Simulation summary

Crystal	Space group	Method	Remark	Formation energy from the elements [eV/atom]
Zr3HfO8	Pm	PBEsol	-	-3.6
InGaSb2	P3m1	PBE	-	-0.1
B19 IrW	-	r²SCAN	-	-0.3
In3SbPAs	P3m1	PBE	-	-0.2
SnAg2Zn	Fm-3m	PET-MAD-S 1.6 (machine-learned potential)	-	0.1
CoIrCuTa	Pmmm	PET-OMat-S (machine-learned potential)	-	-0.3
Al2Nb3Hf3C4	P3m1	SevenNet-l3i5 (machine-learned potential)	-	-0.7
Fe4S2TeSe	P-6m2	AM05	doubtful: it includes the strain energy of another functional's geometry	-0.1